DFT results

At the r2SCAN meta-GGA level, trigonal Hf2ScN3 (P-3m1, no. 164) shows a formation energy per atom of -2.0 eV atom⁻¹.
According to r2SCAN meta-GGA, orthorhombic Ni2V4P3 (Amm2, no. 38) has a calculated band gap of 0.0 eV.
According to r2SCAN meta-GGA, tetragonal MnPdLaGe2 (100) (I-4m2, no. 119) (8.5 Å film) (remark: doubtful) has a work function φ of 3.9 eV.
At the HISS level, orthorhombic Ga5N2P2As (100) (Imm2, no. 44) (5.5 Å film) shows an ionization potential of 5.3 eV.
According to DFT (PBEsol), iridium on the platinum site in L12 Pt3Mn (16.7% Ir) has a unit cell dimension a of 3.856 angstrom, an average nearest-neighbor distance at the 12-coordinate dopant site of 2.727 angstrom and a relative variation of the volume per atom of -1.307 %.
At the r²SCAN+SOC level, orthorhombic Cu4Ag5 (100) (Fmm2, no. 42) (7.8 Å film) shows a work function φ of 4.3 eV.
According to HSE06 hybrid DFT, monoclinic Sr6GeN2 (010) (C2/m, no. 12) (10.5 Å film) has an average DOS within approximately ±0.2 eV of the Fermi level of 0.420 states/eV per atom.
At the r2SCAN meta-GGA level, tetragonal AgZrHfMg (110) (P4mm, no. 99) (11.1 Å film) shows a surface energy σ of 1.6 J/m^2.